DFT results

Formula & Functional & Barrier height for holes going from CaZn2As2 to Ag3PS4 [eV] & Barrier height for electrons going from Ag3PS4 to CaZn2As2 [eV] \\
\hline
trigonal CaZn2As2(10-11)/orthorhombic Ag3PS4(010) heterointerface & r2SCAN+rVV10 with HSE06 band edges & 1.27 & 0.18 \\